Simulation summary

Ba₂Pt₄Ga₃Sb [C222] was studied in DFT-PBEsol, where its density of states within about 0.4 eV of the Fermi level equals 0.421 states/eV per atom.